DFT results

| compound | space group | system | method | remark | result |
|---|---|---|---|---|---|
| Nb | Im-3m | at 3 GPa | GGA-PBEsol | - | density of electronic states g(E) within roughly 0.2 eV on either side of the Fermi level 1.467 states/eV per atom; mean carrier speed at the Fermi energy 5.787 10⁵ m/s |
| B2 CuPd | - | - | r2SCAN meta-GGA | doubtful | density of electronic states g(E) within roughly 0.2 eV on either side of the Fermi level 0.587 states/eV per atom |
| Ti2CuAl | I4/mmm, No. 139 | - | GGA-PBE | - | density of electronic states g(E) within roughly 0.2 eV on either side of the Fermi level 1.165 states/eV per atom; mean carrier speed at the Fermi energy 3.125 10⁵ m/s |
| rock-salt SnAs | Fm-3m | at 1.5 GPa | r2SCAN meta-GGA | - | density of electronic states g(E) within roughly 0.2 eV on either side of the Fermi level 0.302 states/eV per atom; mean carrier speed at the Fermi energy 15.26 10⁵ m/s; intraband plasma frequency ω_p (isotropic average) 8.911 eV; ρ_0λ averaged over transport directions 9.504 10⁻¹⁶ Ω m² |